Simulation summary

When O_F in SbO2F (Cc, #9) is calculated with r2SCAN with HSE06 band edges (remark: further charges may be stable), the unpaired electrons (charge 0) is 1 and the unpaired electrons (charge -1) is 0.00.